First-principles data

- Si dangling bond (backed by three O) with B in place of the Si near the interface of nitrided SiO2 on Si(001), 5.9 Å into the amorphous SiO2 from interface 1: HSE06 hybrid DFT (remark: one site in one model; shallow levels aren't counted) most stable charge state over the full Si bandgap 0.00 e